Computed values

We ran r2SCAN on Ag2In2GeO6 (space group C2/m) and found that its V/N is 14.6 Å^3/atom. When the point defect Sn_Pt in L1₁-ordered PtCu (1 in 16) is calculated with MS0, the D(E) averaged from about 0.4 eV below to about 0.4 eV above EF is 0.522 states/eV per atom. We ran HSE06 on the neutral point defect Y_i in YScN2 (space group C2/m) (32-atom cell, from the pure elements) (remark: doubtful: it includes the strain energy of another functional's geometry) and found that its defect formation enthalpy ΔHf is 8.25 eV. When the Ba2AuCuAs2 (11-20) surface (space group P-6m2) (11.0 Å film) is calculated with PBEsol, the γ_surf is 0.74 J/m2. When the point defect Ti_Ga in GaS (space group R-3m) (12.5% Ti) is calculated with HSE06+D3(BJ), the total spin moment per cell is 1 μ_B and the largest local magnetic moment (spin contribution) is 0.800 μ_B. We ran PBEsol on Ni5Cu2 (space group C2/m) and found that its avg. distance from Ni to its 12 NNs is 2.463 Å. When half-Heusler ErPtSb is calculated with HSE06, the total magnetic moment per atom is 1.00 μB/atom. When the KMnSbI6 (11-20) surface (space group P312) (7.6 Å film) is calculated with HSE06 (remark: doubtful: the result may have an error that comes from the set-up or the analysis), the largest local magnetic moment (spin contribution) is 4.607 μ_B. When the SrLaAu3 (001) surface (space group Cmcm) (4.6 Å film) is calculated with r²SCAN+rVV10, the D(E) averaged from about 0.2 eV below to about 0.2 eV above EF is 0.670 states/eV per atom. When the Ag2SiTe3 (010) surface (space group P21/c) (10.9 Å film) is calculated with EV93, the electron affinity is 3.66 eV. When the SrCa2N2 (11-20) surface (space group P-3m1) (7.9 Å film) is calculated with PBEsol, the ionization potential (IP) is 2.70 eV. We ran r2SCAN on the point defect C_N (site 1 of 7) in Ta3Nb4N7 (space group Amm2) (14.3% C) and found that its D(E) averaged from about 0.4 eV below to about 0.4 eV above EF is 0.259 states/eV per atom. When TaNbVW9 (space group Imm2) is calculated with r2SCAN, the formation energy per atom is -0.07 eV atom⁻¹. We ran vdW-DF3-opt1 on the point defect Ge_Ga in AgCd2GaSe4 (space group Pm) (1 in 4) (remark: doubtful: it includes the strain energy of another functional's geometry) and found that its substitution energy E_sub is 0.80 eV. When ZrAgAl (space group P-6m2) is calculated with r2SCAN, the formation energy per atom is -0.33 eV atom⁻¹. When ordered Hg0.2Zn0.8S0.6Se0.4 (space group Imm2) is calculated with HSE06, the cell length a is 3.976 Å, the unit-cell edge length b is 3.976 Å, the c-axis length is 28.27 Å, the D_calc is 5.324 g/cm^3, the nearest-neighbor distance averaged over all atoms is 2.414 Å and the shortest interatomic distance is 2.366 Å.